First-principles data

La substituting for Hf at the (101) twin boundary in monoclinic HfO2, most stable site, charge -1, one solute atom per 0.82 nm²; r2SCAN meta-GGA (remark: no finite-size charge correction); d_min(La-O) at the La solute 2.28 Å; q_Bader of the La solute 2.16 e; atomic volume of the La solute (Voronoi) 12.6 Å³